First-principles data

B1 Co1 Re2 Si2 Ta3 (P-62m) | DFT-r2SCAN | calculated bandgap energy: 0.00 eV